Calculated properties

Within RPBE ΔSCF on r2SCAN+rVV10 geometries, a surface W atom (bonded to H and 10 W, and to Si of the adsorbate; 0.1 Å above the adsorbate-free surface's top heavy atom) beside reacted SiH(NMe2)3 (split into C6H18N3Si (on W) and H (on W)) on clean W(110) (0.88 nm⁻² coverage) (remark: its lab check passed, but had no case like this; other products may be lower) is found to have a binding energy of the W 4f7/2 photoemission line (zero at the Fermi level, calibrated using one measured line) of 31.10 eV and a ΔE$_{B}$(W 4f7/2) relative to the substrate line of -0.30 eV.